Calculated properties

* YAl (#221): r2SCAN meta-GGA unit cell dimension a 3.602 angstrom, volumetric mass density 4.118 g/cc, ⟨dNN⟩ 3.119 angstrom, smallest interatomic separation 3.119 angstrom; vs measured: a = 3.754 Å (CsCl type, 298 K); YAl (Cmcm): density 3.921 g/cm³ (X-ray density)
* Ga₆PAs₂Sb₃ (#1), silicon atom occupying an antimony lattice site (site 3 of 3), 1 out of 6: r2SCAN meta-GGA unit cell dimension a 4.094 angstrom, lattice constant b 7.132 angstrom, cell parameter along the c axis 10.92 angstrom, average nearest-neighbor distance at the 4-coordinate dopant site 2.404 angstrom, relative variation of the volume per atom -2.777 %
* FePd₂Ni₇ (#10), indium atom occupying a palladium lattice site, 1 out of 6: r2SCAN meta-GGA unit cell dimension a 6.241 angstrom, lattice constant b 2.594 angstrom, cell parameter along the c axis 7.524 angstrom, average nearest-neighbor distance at the 12-coordinate dopant site 2.639 angstrom, relative variation of the volume per atom 1.038 %
* MgHfCu₄ (#216): r2SCAN meta-GGA unit cell dimension a 6.973 angstrom
* Ti₅Si₂Bi (#69): r2SCAN meta-GGA unit cell dimension a 9.400 angstrom, lattice constant b 9.402 angstrom, cell parameter along the c axis 12.24 angstrom
* CrIn₂Se₄ (#74): DFT (PBEsol) unit cell dimension a 7.786 angstrom, lattice constant b 8.060 angstrom, cell parameter along the c axis 10.97 angstrom, volumetric mass density 5.766 g/cc, ⟨dNN⟩ 2.584 angstrom, average nearest-neighbor distance around Se (CN = 4) 2.653 angstrom
* CaPtP (#198): r2SCAN meta-GGA unit cell dimension a 6.226 angstrom, volumetric mass density 7.325 g/cc, ⟨dNN⟩ 2.513 angstrom, smallest interatomic separation 2.301 angstrom
* NbFe2 (Fd-3m), Cu substituting for Fe, 1 in 16: DFT (PBEsol) unit cell dimension a 6.704 angstrom, average nearest-neighbor distance at the 6-coordinate dopant site 2.406 angstrom, relative variation of the volume per atom 0.707 %
* YSc₄In₃N₈ (#10), carbon atom occupying a nitrogen lattice site (next to 4 In and 2 Sc), 1 out of 16: r2SCAN meta-GGA unit cell dimension a 7.938 angstrom, lattice constant b 3.266 angstrom, cell parameter along the c axis 8.068 angstrom, average nearest-neighbor distance at the 6-coordinate dopant site 2.325 angstrom, relative variation of the volume per atom 0.800 %
* Hf₃Cr₂C₂N₃ (#160): DFT (PBEsol) unit cell dimension a 3.146 angstrom, cell parameter along the c axis 36.58 angstrom
* Ba₄SrGaAl₅ (#187), indium atom occupying a gallium lattice site, 1 out of 4: r2SCAN meta-GGA unit cell dimension a 6.037 angstrom, cell parameter along the c axis 11.02 angstrom, average nearest-neighbor distance at the 5-coordinate dopant site 3.589 angstrom, relative variation of the volume per atom 0.630 %
* Sr₂MnNi₃Ge₄ (#21): r2SCAN meta-GGA unit cell dimension a 5.937 angstrom, lattice constant b 5.946 angstrom, cell parameter along the c axis 10.14 angstrom
* MgC₂O₄ (#14): HSE06 hybrid DFT unit cell dimension a 5.376 angstrom, lattice constant b 5.106 angstrom, cell parameter along the c axis 6.069 angstrom
* Ru₃NiAl₄ (#47): r2SCAN meta-GGA unit cell dimension a 3.014 angstrom, lattice constant b 4.134 angstrom, cell parameter along the c axis 8.295 angstrom
* Al₂BAs₃ (#119), silicon atom occupying a boron lattice site, 1 out of 5: r2SCAN meta-GGA unit cell dimension a 3.837 angstrom, cell parameter along the c axis 16.47 angstrom, average nearest-neighbor distance at the 4-coordinate dopant site 2.465 angstrom, relative variation of the volume per atom 2.524 %
* ordered Sc₀.₅Al₀.₅N (#160): r2SCAN meta-GGA unit cell dimension a 3.252 angstrom, cell parameter along the c axis 32.47 angstrom
* Sr2ZnAl3 (Cm): r2SCAN meta-GGA unit cell dimension a 11.14 angstrom, lattice constant b 4.717 angstrom, cell parameter along the c axis 7.866 angstrom
* CdSiP₂ chalcopyrite, titanium atom occupying a cadmium lattice site, 1 out of 10: HSE06 hybrid DFT unit cell dimension a 5.692 angstrom, cell parameter along the c axis 10.46 angstrom, average nearest-neighbor distance at the 4-coordinate dopant site 2.515 angstrom, relative variation of the volume per atom -0.254 %
* In₂Sb₂S₃Te₃ (#160), phosphorus atom occupying a sulfur lattice site (site 3 of 3), 1 out of 12: r²SCAN+D3(BJ) unit cell dimension a 4.042 angstrom, cell parameter along the c axis 57.53 angstrom, average nearest-neighbor distance at the 3-coordinate dopant site 2.566 angstrom, relative variation of the volume per atom -0.267 %
* Mn11Si5 (Pm-3m): r2SCAN meta-GGA unit cell dimension a 5.571 angstrom
* Ca4Al6O13 (I-43m), P substituting for O (3-fold site), 1 in 26: HSE06 hybrid DFT unit cell dimension a 8.846 angstrom, average nearest-neighbor distance at the 2-coordinate dopant site 2.304 angstrom, relative variation of the volume per atom 1.607 %
* Al₇P₃AsSb₃ (#160), sulfur atom occupying a phosphorus lattice site (site 2 of 3), 1 out of 9: r2SCAN meta-GGA unit cell dimension a 4.109 angstrom, cell parameter along the c axis 70.22 angstrom, average nearest-neighbor distance at the 4-coordinate dopant site 2.513 angstrom, relative variation of the volume per atom -0.156 %
* Ti₄MoRh₃ (#123): r2SCAN meta-GGA unit cell dimension a 3.127 angstrom, cell parameter along the c axis 12.28 angstrom, volumetric mass density 8.244 g/cc, ⟨dNN⟩ 2.661 angstrom, average nearest-neighbor distance around Mo (CN = 8) 2.676 angstrom
* BaCoO₃ (#166): r2SCAN meta-GGA unit cell dimension a 5.611 angstrom, cell parameter along the c axis 20.70 angstrom